Crystal & System & Method & Remark & Result \\
\hline
bare W(110) slab & HfCl4 adsorbed on a full inhibitor layer of ethanol (bound by EtOH → C2H5O* + ½ H2; 6.7 per nm²), slab cell with a surface area of 1.48 nm² & transition-state theory on optB88-vdW//r²SCAN+rVV10 & not checked against measurements; with estimated vibrations & common logarithm of k$_{des}$ in s⁻¹ for the molecularly adsorbed species leaving intact at 150 °C 11.2; common logarithm of k$_{des}$ in s⁻¹ for the molecularly adsorbed species leaving intact at 250 °C 12.3; common logarithm of k$_{des}$ in s⁻¹ for the molecularly adsorbed species leaving intact at 350 °C 12.9 \\
a-Si$_3$N$_4$ with 4.3 NH$_2$/nm² and 4.3 NH/nm² & HfCl4 adsorbed on a full inhibitor layer of pivalic acid (bound by tBuCOOH + NH2* → C5H9O2* + NH3; 3.4 per nm²), slab cell with a surface area of 1.16 nm² & transition-state theory on ωB97M-V//r²SCAN+rVV10 & not checked against measurements; one patch of a glass that a learned potential made; the slab has a lower form; with estimated vibrations & common logarithm of k$_{des}$ in s⁻¹ for the molecularly adsorbed species leaving intact at 150 °C 12.6 \\
bare Ru(0001) & tricarbonyl(1,3-cyclohexadiene)ruthenium adsorbed on a full inhibitor layer of acetic acid (bound by AcOH → C2H3O2* + ½ H2; 7.6 per nm²), 1.57 nm² cell & transition-state theory on optB88-vdW//r²SCAN+rVV10 & not checked against measurements; with estimated vibrations & common logarithm of k$_{des}$ in s⁻¹ for the molecularly adsorbed species leaving intact at 150 °C 12.3 \\
bare Mo(110) & HfCl4 adsorbed on a full inhibitor layer of acetylacetone (enol) (bound by Hacac → C5H7O2* + ½ H2; 3.3 per nm²), 1.54 nm² cell & transition-state theory on rev-vdW-DF2//r²SCAN+rVV10 & not checked against measurements; with estimated vibrations & common logarithm of k$_{des}$ in s⁻¹ for the molecularly adsorbed species leaving intact at 150 °C 12.9 \\
amorphous SiO$_2$ surface with an OH density of 4.1 nm⁻² & (cyclopentadienyl)tris(dimethylamido)hafnium adsorbed on a full inhibitor layer of (dimethylamino)trimethylsilane (bound by SiMe3(NMe2) + H* → SiC3H9* + C2H7N; 2.8 per nm²), slab cell with a surface area of 1.45 nm² & transition-state theory on ωB97M-V//r²SCAN+rVV10 & not checked against measurements; one patch of a glass that a learned potential made; the slab has a lower form; with estimated vibrations & common logarithm of k$_{des}$ in s⁻¹ for the molecularly adsorbed species leaving intact at 150 °C 11.3; common logarithm of k$_{des}$ in s⁻¹ for the molecularly adsorbed species leaving intact at 250 °C 12.8 \\
bare Cu(111) slab & tricarbonyl(trimethylenemethane)ruthenium adsorbed on a full inhibitor layer of methanethiol (bound by MeSH → CH3S* + ½ H2; 6.1 per nm²), slab cell with a surface area of 1.48 nm² & transition-state theory on optB88-vdW//r²SCAN+rVV10 & not checked against measurements; with estimated vibrations & common logarithm of k$_{des}$ in s⁻¹ for the molecularly adsorbed species leaving intact at 150 °C 10.8; common logarithm of k$_{des}$ in s⁻¹ for the molecularly adsorbed species leaving intact at 250 °C 12.1; common logarithm of k$_{des}$ in s⁻¹ for the molecularly adsorbed species leaving intact at 350 °C 13.0 \\
bare TiN(100) & (2,4-dimethylpentadienyl)(ethylcyclopentadienyl)ruthenium adsorbed on a full inhibitor layer of pyridine (bound by pyridine → C5H4N* + ½ H2; 4.5 per nm²), less one molecule per cell,, 1.78 nm² cell & transition-state theory on r²SCAN+rVV10 & not checked against measurements; its electronic state is in doubt; with estimated vibrations & common logarithm of k$_{des}$ in s⁻¹ for the molecularly adsorbed species leaving intact at 150 °C 12.1 \\
bare C54-TiSi2(001) & tricarbonyl(trimethylenemethane)ruthenium adsorbed on a full inhibitor layer of butylphosphonic acid (bound by BuPO3H2 → PC4H10O3* + H*; 3.8 per nm²), less one molecule per cell,, 1.57 nm² cell & transition-state theory on rev-vdW-DF2//r²SCAN+rVV10 & not checked against measurements; the slab has a lower form; with estimated vibrations & common logarithm of k$_{des}$ in s⁻¹ for the molecularly adsorbed species leaving intact at 150 °C 12.4 \\
hydroxylated monoclinic ZrO$_2$($\bar{1}$11) facet bearing 4.5 bridging OH groups per square nanometer & H2 adsorbed on a full inhibitor layer of butanal (bound by butanal + H* → C4H9O*; 3.0 per nm²), slab cell with a surface area of 1.33 nm² & transition-state theory on optB88-vdW//r²SCAN+rVV10 & r2SCAN+rVV10 missed its lab check on layers' densities and losses; the reference surface relaxed to a lower form & common logarithm of k$_{des}$ in s⁻¹ for the molecularly adsorbed species leaving intact at 150 °C 12.9; common logarithm of k$_{des}$ in s⁻¹ for the molecularly adsorbed species leaving intact at 250 °C 13.0; common logarithm of k$_{des}$ in s⁻¹ for the molecularly adsorbed species leaving intact at 350 °C 13.1; common logarithm of k$_{des}$ in s⁻¹ for the molecularly adsorbed species leaving intact at 450 °C 13.1 \\
amorphous Al$_2$O$_3$ surface with an OH density of 7.2 nm⁻² & full inhibitor layer of 1,3-dimethylimidazol-2-ylidene (bound by IMe → IMe*), 1.11 nm² periodic slab, molecular surface concentration 0.9 nm⁻² & transition-state theory on HSE06-D3(BJ)//r²SCAN+rVV10 & r2SCAN+rVV10 missed its lab check on layers' densities and losses; one more molecule would fit; one patch of a glass that a learned potential made; the slab has a lower form & common logarithm of k$_{des}$ in s⁻¹ for the molecularly adsorbed species leaving intact at 150 °C -2.7; common logarithm of k$_{des}$ in s⁻¹ for the molecularly adsorbed species leaving intact at 250 °C 1.3; common logarithm of k$_{des}$ in s⁻¹ for the molecularly adsorbed species leaving intact at 350 °C 4.0; common logarithm of k$_{des}$ in s⁻¹ for the molecularly adsorbed species leaving intact at 450 °C 5.9 \\
amorphous HfO$_2$ surface with an OH density of 6.7 nm⁻² & inhibitor layer of diethyl sulfide (bound by Et2S → Et2S*), 1.19 nm² periodic slab, molecular surface concentration 0.8 nm⁻² & transition-state theory on HSE06-D3(BJ)//r²SCAN+rVV10 & r2SCAN+rVV10 missed its lab check on layers' densities and losses; one patch of a glass that a learned potential made; this layer may not form & common logarithm of k$_{des}$ in s⁻¹ for the molecularly adsorbed species leaving intact at 150 °C 2.0; common logarithm of k$_{des}$ in s⁻¹ for the molecularly adsorbed species leaving intact at 250 °C 4.8; common logarithm of k$_{des}$ in s⁻¹ for the molecularly adsorbed species leaving intact at 350 °C 6.7; common logarithm of k$_{des}$ in s⁻¹ for the molecularly adsorbed species leaving intact at 450 °C 8.1 \\